DFT results

Formula, Space group, Functional, Permittivity at 633 nm (ε1), Permittivity at 633 nm (ε2)
tetragonal InIr4Sr2Ge3, P-4m2, r2SCAN, -2.1, 18
hexagonal PdLuAs, P-62m, r2SCAN, 10, 19
tetragonal AlFe2, I41/amd, r2SCAN, -6.3, 17
hexagonal Co3ScB2, P6/mmm, r2SCAN, -2.2, 20
orthorhombic Zn8AuIr2, Cmmm, r2SCAN, -8.0, 17
CaMg3Pd4, P4/mmm, r2SCAN, -8.2, 9.6
tetragonal SnCu4Ba2Ge3, P-4m2, r2SCAN, -4.9, 9.3
Ba2GaN, Pnma, r²SCAN+rVV10, 4.4, 6.3